compound & system & functional & remark & result \\
\hline
gaseous Co(CO)3⁻ & singlet, anion of: tricarbonylcobalt & ωB97X-D3(BJ) & - & Co partial atomic charge (Hirshfeld) -0.20 e; q_Hirshfeld per CO ligand -0.27 e \\
gaseous CoS2⁻ & quintet, anion of: cobalt disulfide & ωB97X-D3(BJ) & a ground state's spin is unsure & Co partial atomic charge (Hirshfeld) 0.15 e; partial charge per S atom (Hirshfeld) -0.58 e; Co Hirshfeld spin population 2.77; per-atom S Hirshfeld spin population 0.62 \\